According to r2SCAN, crystalline V3NbC4 on amorphous HfO2 (remark: a learned potential made the glass; this method failed its lab check) has an effective work function of 4.631 eV.
According to r2SCAN, the largely disordered Ca–amorphous Al<sub>2</sub>O<sub>3</sub> interface, interfacial oxygen 7 nm⁻² (remark: a learned potential made the glass; this method failed its lab check) has an effective work function of 3.119 eV.